First-principles data

The reaction MoCl5 → MoCl4* + Cl* at a full inhibitor layer of isopropanol (bound by iPrOH → C3H7O* + ½ H2; 4.0 per nm²), less one molecule per cell, on bare (110) face of tungsten (1.48 nm² cell, gas at 10 Pa) was studied in transition-state theory on optB88-vdW//r2SCAN+rVV10 (remark: not checked against measurements; from a constrained structure, not a true saddle; its electronic state is in doubt; other bonds change too; the inhibitors move aside, over an unknown barrier; with estimated vibrations), where its log10 of the back-reaction rate constant in s⁻¹ at 400 °C equals 11.4.
Within transition-state theory on r2SCAN+rVV10, the reaction Hf(MeCp)2Me(OMe) → C14H19HfO* + H* (by C-H scission; Hf(MeCp)2Me(OMe) = methoxo(methyl)bis(methylcyclopentadienyl)hafnium) at a full inhibitor layer of acetic acid (bound by AcOH → C2H3O2* + ½ H2; 7.6 per nm²), less one molecule per cell, on bare (0001) face of ruthenium (1.57 nm² cell, gas at 10 Pa) (remark: not checked against measurements; a product has no bond to the surface, and might desorb; with estimated vibrations) is found to have a log10 of the back-reaction rate constant in s⁻¹ at 250 °C of 4.3.